Simulation summary

## t-Hf₀.₅Zr₀.₅O₂ (101) slab in vacuum (P42/nmc, 8 cation layers), hkl for a 3.6 × 3.6 × 5.2 Å cell, Hf/Zr planes alternating, 4 × (O → 2 F) per face per 45 Å²
one-shot HSE06 on r2SCAN+rVV10 orbitals and geometries results
remark: not checked against measurements; it may have no barrier to the lower form; only metastable
surface energy γ (mean of both faces, relative to the crystal and free HF and H2O at 0 K): -0.86 J m-2
energy with respect to the bulk monoclinic (P21/c) phase and isolated HF and H₂O molecules at 0 K: -26.0 meV per cation
surface reaction energy for HF on the bare film, per O swapped for 2 F with H₂O eliminated (negative if downhill): -1.436 eV
ionisation energy change ΔIE from the bare film (bulk band-edge reference, two-face average): 0.66 eV

## a free-standing (010) film of 6 cation layers cut from polar orthorhombic (Pca21) ZrO2, polar axis c, with 2 HF taken up on each face per 27 Å² cell
HSE06 on r2SCAN+rVV10 geometries results
remark: not checked against measurements
surface energy γ (mean of both faces, relative to the crystal and free HF at 0 K): -0.83 J m-2
E_rel w.r.t. monoclinic P21/c bulk and HF(g) at 0 K: -168.7 meV per cation